Computed values

## Sc2CdGe2 (space group No. 127)
r²SCAN results
magnetic moment: 0.0 μB/atom